We ran SCAN on AlP in F$\bar{4}$3m, #216 (keeping the AlAs lattice) and found that its hole effective mass (harmonic mean over directions) is 0.334 m_0.
We ran PBEsol on RbHg$_2$InTe$_4$ in I222, #23 and found that its hole effective mass (harmonic mean over directions) is 0.868 m_0, its G$_{VRH}$ is 7.78 GPa, its Young's modulus (Voigt–Reuss–Hill average) is 19.94 GPa, its Poisson's ratio ν$_H$ in the Hill approximation is 0.282 and its speed of sound (longitudinal, polycrystalline) is 2.025 km s⁻¹.
We ran r²SCAN+rVV10 on GeSeTe in P1 (remark: doubtful) and found that its hole effective mass (harmonic mean over directions) is 0.601 m_0.
We ran r²SCAN on Mg$_3$Zn$_3$S$_5$Se in P1, #1 (uniaxially strained by +1.2% along [100]) and found that its hole effective mass (harmonic mean over directions) is 0.577 m_0, its strain energy is 0.650 meV per atom and its tension-positive uniaxial stress is 0.852 GPa.